Calculated properties

[r2SCAN] baddeleyite-type hafnia, boron in an interstitial position (Bᵢ), total magnetic moment 1 μB for q = -2 and 0 μB for q = -3, metastable configuration at q = -3 (remark: one charge is never the lowest (negative U); the host also self-traps holes; such energies were too low in their lab check): vertical optical emission energy, defect to valence band, charge -3 before capture = 3.09 eV